Within r2SCAN, Al3GaN3P [Cm] (+1.5% biaxial strain in the (010) plane) is found to have a unit cell dimension a of 12.35 Å, a unit-cell parameter b of 3.281 Å, a c of 5.824 Å, a ρ of 3.535 g/cc, a mean distance to the closest neighbouring atom of 1.972 Å and a shortest P nearest-neighbour distance of 2.215 Å.